Calculated properties

Compound & Space group & System & measured & Theory & Remark & Result \\
\hline
Sr2HfPd3Sb4 & P-4m2 & - & - & r2SCAN & - & density of electronic states at ε$_{F}$ 0.40 per eV per atom \\
Sr$_{3}$Au$_{4}$Al$_{2}$ intermetallic & C2/m, monoclinic & - & - & r2SCAN & - & Al-site V$_{zz}$ 1.73 ×10²¹ V/m²; EFG asymmetry (Al) 0.45; absolute value of eQV_zz/h at the aluminum nucleus 6.14 MHz; Al NQR frequency ν$_{NQR}$ (highest line) 1.77 MHz \\
cesium magnesium triiodide (CsMgI$_{3}$) & P6$_{3}$/mmc, hexagonal & - & band gap = 4.8 eV (CsNiCl3 type, approximate value) & r2SCAN+rVV10 & - & calculated band gap E$_{g}$ 3.63 eV \\
neodymium copper antimonide (NdCuSb$_{2}$) & P4/nmm, tetragonal & - & - & r2SCAN & - & minimum Cu–Sb interatomic distance 2.65 Å; shortest Sb–Sb distance 3.05 Å; minimum Nd–Sb interatomic distance 3.24 Å \\
sodium lanthanum niobium oxide (NaLaNb$_{4}$O$_{12}$) & I4/mmm, tetragonal & - & - & r2SCAN & - & average Bader volume of Na 8.5 Å³; average Bader volume of La 17.1 Å³; average Bader volume of Nb 9.0 Å³; average Bader volume of O 14.7 Å³ \\
La$_{2}$Au$_{3}$Al$_{6}$ intermetallic & P$\bar{6}$2m, hexagonal & - & - & r2SCAN & - & interband part of Im ε(ω) at a photon energy of 3 eV 17; interband part of Im ε(ω) at a photon energy of 5 eV 6.7 \\
europium rhodium boride (Eu$_{2}$Rh$_{5}$B$_{4}$) & Fmmm, orthorhombic & - & - & r2SCAN & - & magnetic moment on the europium atom 6.69 μ_B \\
CuCoRhF6 & Pc & - & - & r2SCAN+U & - & mean Bader effective charge Q$_{B}$ of Cu 1.21 e; mean Bader effective charge Q$_{B}$ of Co 1.56 e; mean Bader effective charge Q$_{B}$ of Rh 1.45 e; mean Bader effective charge Q$_{B}$ of F -0.71 e \\
BaRh$_{2}$Ga$_{2}$ intermetallic & Fddd, orthorhombic & - & - & r2SCAN & - & average Bader volume of Ba 26.1 Å³; average Bader volume of Rh 22.9 Å³; average Bader volume of Ga 17.9 Å³ \\
cesium cerium titanium sulfide (CsCeTiS$_{4}$) & P2$_{1}$/m, monoclinic & - & - & r2SCAN+rVV10 & - & volume 29.1 Å³ per atom \\
lead platinum plutonium oxide (Pb$_{2}$PtPuO$_{6}$) & C2/m, monoclinic & - & - & r2SCAN+U & - & orbital-resolved DOS at E$_{F}$ for Pb 6s (eV⁻¹ per Pb atom) 0.027; orbital-resolved DOS at E$_{F}$ for Pb 6p (eV⁻¹ per Pb atom) 0.024; orbital-resolved DOS at E$_{F}$ for Pt 5d (eV⁻¹ per Pt atom) 0.40; orbital-resolved DOS at E$_{F}$ for Pu 6d (eV⁻¹ per Pu atom) 0.010; orbital-resolved DOS at E$_{F}$ for Pu 5f (eV⁻¹ per Pu atom) 0.10; orbital-resolved DOS at E$_{F}$ for O 2p (eV⁻¹ per O atom) 0.075 \\
Nb3Mo13 & Pm-3m & - & - & r2SCAN & metallic, and in good metals electrons carry most of the heat & Pugh ratio (K/G) 2.23; longitudinal wave speed c$_{L}$ 6.43 km s⁻¹; transverse sound velocity 3.41 km s⁻¹; mean sound velocity v$_{m}$ 3.81 km s⁻¹; Debye characteristic temperature 450 K; theoretical minimum κ$_{L}$ 1.2 W m-1 K-1 \\
La3IrS2 & Immm & - & - & r2SCAN+rVV10 & - & volume 26.1 Å³ per atom \\
Sc2MoO6 & P42/mnm & - & - & r2SCAN & - & shear modulus μ 89.3 GPa; Young modulus 233 GPa; Poisson's ratio (μ) 0.30; density ρ 4.45 g/cm³; inverse volume compressibility 194 GPa; universal anisotropy index A^U 1.7 \\
DyRu2Si2 & I4/mmm & - & - & r2SCAN & - & real part of the dielectric function at 633 nm 5.7; Im(ε) at 633 nm 15 \\
VNiPt2 & Pmmn & - & - & r2SCAN & - & absolute value of eQV_zz/h at the nickel nucleus 10.2 MHz; Ni NQR frequency ν$_{NQR}$ (highest line) 5.44 MHz \\
Na2Pa2HfSe6 & C2/m & - & - & HSE06 & - & calculated band gap E$_{g}$ 0.00 eV \\
CaSiAs$_{2}$ & C2/c, monoclinic & - & - & r2SCAN & - & mean Bader effective charge Q$_{B}$ of Ca 1.47 e; mean Bader effective charge Q$_{B}$ of Si 1.30 e; mean Bader effective charge Q$_{B}$ of As -1.39 e \\
MgHPO3·6H2O & R3 & - & - & r2SCAN+rVV10 & - & average Bader volume of Mg 4.7 Å³; average Bader volume of H 2.3 Å³; average Bader volume of P 3.9 Å³; average Bader volume of O 17.8 Å³ \\
C20H24F6N6O2Si & P-1 & - & - & r2SCAN+rVV10 & - & single-crystal elastic constant C45 0.5 GPa; single-crystal elastic constant C46 1.9 GPa; single-crystal elastic constant C56 0.7 GPa \\
niobium silicide (Nb$_{2}$Si) & Pnma, orthorhombic & - & - & r2SCAN & - & minimum Nb–Si interatomic distance 2.56 Å \\
germanium monoselenide (GeSe) & Pmmn, orthorhombic & - & - & r2SCAN & - & conduction-band effective mass along b 0.096 m0; electron effective mass along a 0.33 m0; electron effective mass along [001] 0.44 m0 \\
lanthanum iron oxide (La$_{3}$FeO$_{7}$) & Cmcm, orthorhombic & - & - & r2SCAN+U & - & mean Bader effective charge Q$_{B}$ of La 2.15 e; mean Bader effective charge Q$_{B}$ of Fe 1.96 e; mean Bader effective charge Q$_{B}$ of O -1.20 e \\
strontium magnesium ruthenium germanide (SrMgRu$_{2}$Ge$_{2}$) & P4mm, tetragonal & - & - & r2SCAN & - & calculated band gap E$_{g}$ 0.00 eV \\
cesium sodium neptunium iodide (CsNaNpI$_{6}$) & P$\bar{3}$1c, trigonal & - & - & r2SCAN+U & - & volume 53.4 Å³ per atom \\
Hf2FeAl & P4/mmm & - & - & r2SCAN & - & Hf 5d PDOS per atom integrated over occupied states 3.2; occupied Hf 5d band center relative to the Fermi level -2.44 eV; Fe 3d PDOS per atom integrated over occupied states 6.8; occupied Fe 3d band center relative to the Fermi level -1.99 eV; Al 3p PDOS per atom integrated over occupied states 2.4; occupied Al 3p band center relative to the Fermi level -3.07 eV \\
ZrRu$_{3}$Ga$_{2}$ intermetallic & P$\bar{3}$m1, trigonal & - & - & r2SCAN & - & intraband plasma frequency 4.26 eV; square root of the mean-square Fermi velocity 4.09 ×10⁵ m/s; interconnect figure of merit ρλ 12.4 ×10⁻¹⁶ Ω m²; lowest plasma frequency ω$_{p}$ 3.72 eV; largest principal plasma frequency 4.50 eV; resistivity–mean free path product along the best axis 11.4 ×10⁻¹⁶ Ω m² \\
Ni$_{6}$RhIr intermetallic & P$\bar{6}$m2, hexagonal & Mössbauer hyperfine parameters of 193Ir & - & r2SCAN & - & Ir Mössbauer shift δ (w.r.t. Ir metal) 0.75 mm/s \\
Rh$_{5}$Ir intermetallic & P4/mmm, tetragonal & - & - & r2SCAN & - & bare Drude plasma energy 9.25 eV; lowest bare plasma energy over all polarisations 8.84 eV; position of the lowest plasmon resonance 9.05 eV; plasmonic quality factor −ε$_{1}$/ε$_{2}$ at 633 nm 1.1; solar-weighted absorptance of an optically thick sample 17 %; T$_{lum}$ (film thickness 10 nm) 10 % \\
americium magnesium hydride (AmMgH$_{4}$) & Cmc2$_{1}$, orthorhombic & - & - & r2SCAN & - & orbital-resolved DOS at E$_{F}$ for Am 6d (eV⁻¹ per Am atom) 0.13; orbital-resolved DOS at E$_{F}$ for Am 5f (eV⁻¹ per Am atom) 0.25; orbital-resolved DOS at E$_{F}$ for H 1s (eV⁻¹ per H atom) 0.013 \\
ZnSb$_{2}$F$_{8}$ & C2/m, monoclinic & - & - & r2SCAN & - & r2SCAN-calculated gap in the absence of spin-orbit effects 4.83 eV \\
Lu5Ge3C & P63/mcm & - & - & r2SCAN & - & minimum Lu–C interatomic distance 2.40 Å; minimum Lu–Ge interatomic distance 2.92 Å \\